TASK predicts that a P-site vacancy close to the Al2O3/InP(001) interface (In-terminated substrate) (1.9 Å into the InP from interface 2, the lower cation-terminated (001) face of InP against Al2O3, at a site bonded to 4 In) (remark: one site in one model; a metastable level in HSE06; the same calculation in HSE06 missed its lab check) has a transition level above valence band of InP (-1/-2) of 1.63 eV and a transition level above valence band of InP (-2/-3) of 1.72 eV.